First-principles data

gaseous Si2H5, name: disilanyl radical by ωB97M-V//ωB97X-D3(BJ) -> Si 3p component of the MO hosting the attached electron after geometry relaxation of the anion 72 %, Si 3s component of the MO hosting the attached electron after geometry relaxation of the anion 19 %, H 1s component of the MO hosting the attached electron after geometry relaxation of the anion 7 %, excess-electron orbital RMS radius (optimised anion) 1.9 Å
gas-phase reaction TiCp(NMe2)3 + H2O → Ti(NMe2)3(OH) + CpH by transition-state theory on r2SCAN-D4//PBE0-D3(BJ) (remark: not checked against measurements; the barrier from the reactants' complex may be much higher) -> log10 of the pseudo-first-order rate constant in s⁻¹ at 100 Pa of co-reactant and 200 °C -4.9, log10 of the pseudo-first-order rate constant in s⁻¹ at 100 Pa of co-reactant and 300 °C -3.7, log10 of the pseudo-first-order rate constant in s⁻¹ at 100 Pa of co-reactant and 400 °C -2.8
MgCp2 adsorbed on Si(100)-(2×1), with one NH2 and one H on each dimer, and every NH2 on the same side of the row, undissociated, 0.85 molecules/nm² by rev-vdW-DF2//r2SCAN+rVV10 (remark: not checked against measurements; partly dissociated, with a bond stretched by over 18%) -> adsorption energy E_ads (negative = exothermic) -0.89 eV
thermal ALD of RhSi on Si-terminated MnP-type RhSi(011) (axes b < a < c) from [RhCl(CO)2]2, then SiHCl3, then H2, doses: 10 Pa for 2 s then 100 Pa for 10 s then 100 Pa for 10 s, with 5 s purges by a mean-field microkinetic model on RPBE//rev-vdW-DF2 (worse than guessing on published processes) (remark: this model missed its lab check; growth from the precursor alone may be false; the model has no sink for the precursor's carbon, so any that stays limits growth; saturation is unsure, as dense layers rebuild the surface; self-limited growth, off the film's composition) -> net number of Rh atoms deposited per unit area per cycle at 300 °C 1.9 atoms/nm², net number of Si atoms deposited per unit area per cycle at 300 °C 0.012 atoms/nm², net number of Rh atoms deposited per unit area per cycle at 400 °C 5.8 atoms/nm², net number of Si atoms deposited per unit area per cycle at 400 °C 0.16 atoms/nm²
ZnO(0001) (wurtzite, hydroxylated, 5.6 bridging OH/nm²), Cl atom (in AlCl2; bonded to Al, and to Zn of the surface) of the adsorbed product of the step O-H* + AlCl3 → O-AlCl2* + HCl, 0.92 nm⁻² coverage by r2SCAN ΔSCF on r2SCAN+rVV10 geometries (remark: its lab check passed, but had no case like this; the slab has an unscreened polarization field; the slab's own field lowers the top's lines by roughly 0.2 eV against the substrate's; the product may have lower forms) -> Cl 2p3/2 core-level binding energy (CLBE, from the surface's pre-adsorption vacuum level, aligned to one measured peak) 202.69 eV
a-InGaZnO (In:Ga:Zn = 4:1:1), In atom (bonded to 6 O; 2.91 Å from the defect) at interstitial H (charge -1; as a hydroxyl; nearest metals In at 2.4 Å, Zn at 2.5 Å, In at 2.5 Å, In at 2.8 Å and In at 2.9 Å) by r²SCAN (remark: such values missed their lab check, which had only other elements; a learned potential made the glass; metals trap two of the electrons, and in HSE06 such forms are almost never as stable as charge +1; includes a lasting rearrangement of the glass) -> ¹¹⁵In NMR quadrupolar coupling parameter C_Q 153 MHz, η_Q 0.66
gas-phase reaction SiCl3OC(CH3)(CHC(CH3)(O)) → CH3C(O)CHCCH2 + SiCl3OH by RPBE//PBE0-D3(BJ) (remark: the same calculation in ωB97M-V missed its lab check on main-group barriers) -> enthalpy of activation at 298 K for a single step 246.2 kJ/mol
gas-phase NH2⁺ formation via e⁻ + Co(NH2)2 → Co(NH2) + NH2⁺ + 2e⁻ by ωB97M-V//ωB97X-D3(BJ) (remark: not checked against measurements; spin-contaminated) -> thermodynamic energy threshold E_thr at 0 K 14.57 eV